Calculated properties

We ran BEEF-vdW on Mn₃Co₄Ge (P4/mmm) (remark: doubtful: it includes the strain energy of another functional's geometry) and found that its relative energy vs. I4/mmm ordering is 30.34 meV/atom.
We ran DFT-HSE06 on Pb2CdSnTe4 (Cccm) (remark: doubtful: it includes the strain energy of another functional's geometry) and found that its relative energy vs. I4/mmm ordering is -11.03 meV/atom.
When TiRu₄Al₃ (P4/mmm) is calculated with DFT-r2SCAN, the relative energy vs. I4/mmm ordering is 5.505 meV/atom.
When InAl₃As₄ (Cmmm) is calculated with DFT-HSE06 (remark: doubtful: it includes the strain energy of another functional's geometry), the relative energy vs. I4/mmm ordering is -12.86 meV/atom.
When Ta₆HfRu (Cmmm) is calculated with MACE-MPA-0 (machine-learned potential), the relative energy vs. I4/mmm ordering is -21.22 meV/atom.
When NbW₂Al (P4/mmm) (P4/mmm ordering, 33% unlike pairs) is calculated with HSE12s (remark: doubtful: it includes the strain energy of another functional's geometry), the relative energy vs. I4/mmm ordering is -109.2 meV/atom.
We ran HSEsol on Sc4BiSe3 (Cmmm) (remark: doubtful: it includes the strain energy of another functional's geometry) and found that its relative energy vs. I4/mmm ordering is -28.54 meV/atom.
We ran DFT-PBEsol on Sr₆ZnAl (Cmmm) (remark: doubtful) and found that its relative energy vs. I4/mmm ordering is -2.717 meV/atom.
When Zr₆MnAu (Pmmm) is calculated with WC (remark: doubtful: it includes the strain energy of another functional's geometry), the relative energy vs. I4/mmm ordering is -41.51 meV/atom.
When AgBiSb2Te4 (Pmmm) is calculated with MACE-MPA-0 (machine-learned potential), the relative energy vs. I4/mmm ordering is -7.765 meV/atom.
We ran SevenNet-l3i5 (machine-learned potential) on Li₃UO₄ (Cmmm) and found that its relative energy vs. I4/mmm ordering is 53.99 meV/atom.
We ran optPBE-vdW on Mg₄Pd₃Cu (Pmmm) (remark: doubtful: it includes the strain energy of another functional's geometry) and found that its relative energy vs. I4/mmm ordering is -0.479 meV/atom.
When Ba₄SbTe₂I (F222) is calculated with PBEsol+D3(BJ) (remark: doubtful: it includes the strain energy of another functional's geometry), the relative energy vs. I4/mmm ordering is 16.90 meV/atom.
We ran DFT (LDA) on Ti2TaMo5 (P4/mmm) (remark: doubtful: it includes the strain energy of another functional's geometry) and found that its relative energy vs. I4/mmm ordering is -2.230 meV/atom.
We ran DFT (LDA) on MoRu₄Al₃ (Cmmm) (Cmmm ordering, 42% unlike pairs) (remark: doubtful: it includes the strain energy of another functional's geometry) and found that its relative energy vs. I4/mmm ordering is -2.750 meV/atom.
When Ti₅CuNi₂ (P4/mmm) is calculated with DFT-HSE06 (remark: doubtful: it includes the strain energy of another functional's geometry), the relative energy vs. I4/mmm ordering is 0.329 meV/atom.
We ran SevenNet-l3i5 (machine-learned potential) on In₂AlSb₃ (Cmcm) (remark: doubtful: it relaxed to a cell whose proportions differ from the given one's by over 8%) and found that its relative energy vs. I4/mmm ordering is -14.00 meV/atom.
When TaW₂Mo₅ (P4/mmm) is calculated with DFT-HSE06 (remark: doubtful: it includes the strain energy of another functional's geometry), the relative energy vs. I4/mmm ordering is -1.475 meV/atom.
We ran DFT (LDA) on CdSn2S3 (I4/mmm) (I4mm order) (remark: doubtful: it includes the strain energy of another functional's geometry) and found that its relative energy vs. I4/mmm ordering is -0.038 meV/atom.
When Au₂Cu (Cmcm) is calculated with WC (remark: doubtful: it includes the strain energy of another functional's geometry), the relative energy vs. I4/mmm ordering is 19.01 meV/atom.
We ran N12 on CoNiAu₂Sn₈ (Pmmm) (remark: doubtful: it includes the strain energy of another functional's geometry) and found that its relative energy vs. I4/mmm ordering is -1.018 meV/atom.
We ran DFT-HSE06 on Ca₄BiTe₂Br (Cmme) and found that its relative energy vs. I4/mmm ordering is 17.24 meV/atom.
We ran SevenNet-0 (machine-learned potential) on Ir₃CuZn₄ (Pmmm) and found that its relative energy vs. I4/mmm ordering is 2.911 meV/atom.
When Ca₄Zn₂N₂BiSb (P4/mmm) (P4/mmm ordering, 100% unlike pairs) is calculated with PET-OMAD-S (machine-learned potential), the relative energy vs. I4/mmm ordering is -0.720 meV/atom.